Ni3In2Sb2 in C2/m, (001) surface, 14.9 Å film / PET-OMat-S (machine-learned potential) / surface energy 0.60 J/m2
LaVN$_2$F$_2$ in Imma, no. 74, (1 1 0) facet, film thickness 5.3 Å / DFT-PBEsol / average distance from each atom to its closest neighbor 1.869 angstrom / geometric slab thickness excluding atomic radii 4.830 angstrom / closest atom–atom distance 1.630 angstrom
WGeSi, (100) film, about 8 Å thick / DFT-PBEsol / work function Φ 4.87 eV
GaAlN$_2$ in P3m1, no. 156, $\mathrm{O_{i}}^{×}$, 48-atom supercell, referenced to the pure elements / PBEsol+D3 (remark: doubtful: it includes the strain energy of another functional's geometry) / defect formation enthalpy ΔH$_f$ 1.10 eV
In4PAs2Sb in P3m1, Se substituting for P, 1 in 4 / DFT-PBEsol / theoretical electronic gap between occupied and empty levels 0.000 eV
BaNi$_2$PAs in I4mm, no. 107 / DFT-PBEsol / min. optical phonon freq. at Γ (imag. as negative) 72.84 1/cm
chalcopyrite MgSiN$_2$ in I$\bar{4}$2d, no. 122 / DFT-PBE / theoretical bandgap energy 3.65 eV [measured: MgSiN2 (Pna21): band gap 5.6 eV (X-ray emission and absorption)]
TaWMo$_2$ in Fm$\bar{3}$m, no. 225, $\mathrm{V_{Ta}}^{×}$, 32-atom supercell, referenced to the pure elements / r2SCAN+rVV10 (remark: doubtful: it includes the strain energy of another functional's geometry) / defect formation enthalpy ΔH$_f$ 4.39 eV
TiNbSi$_4$ in P2$_1$/m, no. 11, (0 1 0) facet, film thickness 5.4 Å / r2SCAN+rVV10 / work function Φ 4.63 eV
Al$_2$GaP$_2$As in P3m1, no. 156, (11$\bar{2}$0) facet, film thickness 3.9 Å / HSE06@PBE / electron affinity 3.44 eV
HfPtSi in Pnma, no. 62 / PET-OMat-S (machine-learned potential) / formation energy per atom -1.10 eV atom⁻¹
Zr$_2$Ti$_3$N$_5$ in C2/m, no. 12, (0 0 1) facet, film thickness 19.5 Å / DFT-PBE (remark: doubtful: it includes the strain energy of another functional's geometry) / surface energy 1.83 J/m2